{"formula": "CrNi5Zn4", "sg": "P4/mmm", "xc": "MACE-MPA-0 (machine-learned potential)", "average volume per atom [Å^3/atom]": 12}
{"formula": "HgMg2Se2Te", "sg": "P3m1", "xc": "DFT-r2SCAN", "average volume per atom [Å^3/atom]": 29}